Simulation summary

hexagonal La$_2$O$_3$ (P$\bar{3}$m1, no. 164), Al atom occupying a La lattice site, charge -1, spin 1/2, about Cs symmetry, nucleus: La with 7 O at 2.34 to 2.77 Å, 4.09 Å from the atom with the most spin, mean of 2 alike by r2SCAN on HSE06 geometries (remark: hardly checked against measurements for such a metal; the cell is far too small for this state; the orbital term is left out, and may be large; the isotropic part lacks core polarization) -> ¹³⁹La isotropic hyperfine coupling constant 12.5 MHz, ¹³⁹La dipolar hyperfine term A$_{dip}$ (A∥ = A$_{iso}$ + 2A_dip) -0.26 MHz